Ca2Sn2AsP (space group P4mm), (1 1 0) face, t_film = 5.9 Å by HSE (remark: doubtful: it includes the strain energy of another functional's geometry) → surface energy 0.44 J/m2
Ni4ZnAl (space group C2/m), (100) surface, 7.6 Å film by PET-OMat-S (machine-learned potential) → surface energy 1.98 J/m2
SrTaF7 (space group P21/m), (0 1 0) face, t_film = 7.2 Å by HSE12s (remark: doubtful: it includes the strain energy of another functional's geometry) → surface energy 0.23 J/m2
RuSeTe (space group P21/c), (0 0 1) face, t_film = 12.3 Å by r²SCAN → surface energy 0.79 J/m2